{"formula": "HfCl4 on fluorinated cubic bixbyite Y2O3(111) with F_br at 3.1 nm⁻²", "case": "adsorbed without dissociation, 0.52/nm²", "xc": "r²SCAN+rVV10", "remark": "partly dissociated, with a bond stretched by over 18%", "shortest Cl-Y bond length between adsorbate and surface [Å]": 2.77, "shortest Hf-O bond length between adsorbate and surface [Å]": 2.04, "largest Δr(Hf–Cl) upon adsorption [Å]": 0.483}